Calculated properties

## Cu<sub>3</sub>SbSe<sub>4</sub> [P-43m], Se-site I (I<sub>Se</sub>), on 1 of 16 sublattice sites
vdW-DF3-opt1 results
remark: doubtful: it includes the strain energy of another functional's geometry
energy of substitution: -0.02 eV

## Ba<sub>2</sub>P [Cmce], Ba-site Sr (Sr<sub>Ba</sub>), on 1 of 16 sublattice sites
PBEsol results
energy of substitution: 0.01 eV

## WSi<sub>4</sub>C<sub>5</sub> [R3m], Si-site Ga (Ga<sub>Si</sub>) (site 4 of 4), on 1 of 16 sublattice sites
HSE06 results
remark: doubtful: the cells may differ in a second way, such as a distortion that only some of them made, so their differences needn't come from the stated change
energy of substitution: 1.73 eV

## Ga5AlSb6 [Pmm2], Pb substituting for Al, 1 in 4
HSE06 results
remark: doubtful
energy of substitution: 1.65 eV

## ordered Sc<sub>0.5</sub>Al<sub>0.5</sub>N [C2/m], N-site C (C<sub>N</sub>) (site 1 of 4), on 1 of 16 sublattice sites
PET-OMAD-S (machine-learned potential) results
energy of substitution: 3.91 eV

## Ti<sub>6</sub>Ir<sub>7</sub>Al<sub>16</sub> [Fm-3m], Ti-site Na (Na<sub>Ti</sub>), on 1 of 6 sublattice sites
r2SCAN results
energy of substitution: 2.07 eV

## vacancy-ordered double perovskite Cs<sub>2</sub>TeBr<sub>6</sub> [Fm-3m], Br-site Se (Se<sub>Br</sub>), on 1 of 24 sublattice sites
r2SCAN results
energy of substitution: 2.27 eV

## ZrTi<sub>2</sub>V<sub>3</sub>C<sub>6</sub> [C2/m], Ti-site Mo (Mo<sub>Ti</sub>), on 1 of 4 sublattice sites
r2SCAN results
energy of substitution: 2.00 eV

## Na2TlInS4 [P2/m], As substituting for S (next to 2 In, 3 Na and 1 Tl), 1 in 16
r2SCAN results
energy of substitution: 2.53 eV

## Nb2C [Pnma], B substituting for C, 1 in 8
r2SCAN results
energy of substitution: 0.97 eV

## RhPdIn2 [P4/mmm], Sn substituting for In, 1 in 16
HSE06 results
energy of substitution: 0.39 eV

## NiBiF5 [C2/c], Sn substituting for Bi, 1 in 4
r²SCAN+rVV10 results
remark: not the ground state; doubtful: it includes the strain energy of another functional's geometry
energy of substitution: 0.64 eV

## Nb<sub>3</sub>S<sub>4</sub> [P6<sub>3</sub>/m], Nb-site Gd (Gd<sub>Nb</sub>), on 1 of 12 sublattice sites
MACE-MPA-0 (machine-learned potential) results
energy of substitution: -0.66 eV

## Al<sub>6</sub>C<sub>3</sub>N<sub>2</sub> [R-3m], Al-site Co (Co<sub>Al</sub>) (next to 3 C), on 1 of 18 sublattice sites
r2SCAN results
energy of substitution: 2.83 eV

## 3R-AgInO<sub>2</sub>, In-site Zr (Zr<sub>In</sub>), on 1 of 7 sublattice sites
LDA results
remark: doubtful: it includes the strain energy of another functional's geometry
energy of substitution: -4.20 eV

## chalcopyrite CuGaS2 [I-42d], Fe substituting for Ga, 1 in 8
PET-OMat-S (machine-learned potential) results
energy of substitution: 0.99 eV

## Ti<sub>3</sub>ZnAl [C2/c], Al-site Hg (Hg<sub>Al</sub>), on 1 of 6 sublattice sites
BEEF-vdW results
remark: doubtful: it includes the strain energy of another functional's geometry
energy of substitution: 1.09 eV

## wolframite-type MgWO<sub>4</sub> [P2/c], Mg-site Re (Re<sub>Mg</sub>), on 1 of 4 sublattice sites
vdW-DF-cx results
remark: doubtful: it includes the strain energy of another functional's geometry
energy of substitution: 6.31 eV

## Ca<sub>3</sub>PtZn<sub>3</sub> [P-1], Pt-site Cu (Cu<sub>Pt</sub>), on 1 of 4 sublattice sites
HSE06 results
remark: doubtful: it includes the strain energy of another functional's geometry
energy of substitution: 2.02 eV

## Mg<sub>5</sub>CuO<sub>6</sub> [C2/m], Cu-site Fe (Fe<sub>Cu</sub>), on 1 of 4 sublattice sites
HSE06 results
remark: doubtful: it includes the strain energy of another functional's geometry
energy of substitution: -1.36 eV

## ordered W<sub>0.5</sub>Mo<sub>0.5</sub>Se<sub>0.5</sub>Te<sub>1.5</sub> [P3m1], Mo-site Bi (Bi<sub>Mo</sub>) (site 1 of 2), on 1 of 6 sublattice sites
rVV10 results
energy of substitution: 3.41 eV

## LiZn<sub>2</sub>GaS<sub>4</sub> [I-42m], Zn-site Al (Al<sub>Zn</sub>), on 1 of 8 sublattice sites
PET-MAD-S 1.6 (machine-learned potential) results
energy of substitution: -0.15 eV

## YZrN<sub>2</sub> [R-3m], Zr-site Hf (Hf<sub>Zr</sub>), on 1 of 7 sublattice sites
HSE06 results
energy of substitution: 0.02 eV

## Ag3AsS4 [I-42m], Bi substituting for S, 1 in 32
SCAN+rVV10 results
remark: doubtful: it includes the strain energy of another functional's geometry
energy of substitution: 1.67 eV

## Ru<sub>3</sub>Cu<sub>8</sub> [C2/m], Ru-site Ag (Ag<sub>Ru</sub>) (next to 11 Cu and 1 Ru), on 1 of 9 sublattice sites
optPBE-vdW results
remark: doubtful: it includes the strain energy of another functional's geometry
energy of substitution: -0.37 eV

## Zr5P2Se4 [C2/m], Pb substituting for Zr (site 1 of 3), 1 in 15
r²SCAN+D3(BJ) results
energy of substitution: 3.47 eV

## Ti<sub>4</sub>Co<sub>7</sub>Ge<sub>6</sub> [Im-3m], Co-site Ga (Ga<sub>Co</sub>) (6-fold site), on 1 of 14 sublattice sites
SCAN+rVV10 results
remark: doubtful: it includes the strain energy of another functional's geometry
energy of substitution: 3.45 eV

## VRh [P4/mmm], Rh-site Cd (Cd<sub>Rh</sub>), on 1 of 16 sublattice sites
r2SCAN results
energy of substitution: 1.54 eV

## CaCuO2 [P4/mmm], Bi substituting for Ca, 1 in 8
PBEsol results
energy of substitution: 3.93 eV

## rock-salt TiN, Ti-site Ni (Ni<sub>Ti</sub>), on 1 of 16 sublattice sites
PET-OMat-S (machine-learned potential) results
energy of substitution: 4.67 eV

## WTi<sub>2</sub>VC<sub>4</sub> [R-3m], W-site Zr (Zr<sub>W</sub>), on 1 of 4 sublattice sites
r²SCAN+rVV10 results
energy of substitution: -1.55 eV

## monoclinic Sr<sub>2</sub>SiO<sub>4</sub>, Si-site Ru (Ru<sub>Si</sub>), on 1 of 4 sublattice sites
r2SCAN results
energy of substitution: 8.31 eV